Computed values

DD-PBE0 on HSE06 geometries gives Pd on Hf's site in monoclinic HfO2 (space group P21/c) (charge +2, spin 1, about C1 symmetry, nucleus: Hf with 7 O at 2.02 to 2.29 Å, 2.29 Å from the atom with the most spin) (remark: hardly checked against measurements for such a metal; the isotropic part lacks core polarization) a Hf-177 isotropic HFCC of -13.8 MHz and a dipolar ¹⁷⁷Hf hyperfine coupling constant T (A∥ = a<sub>iso</sub> + 2T) of -0.45 MHz.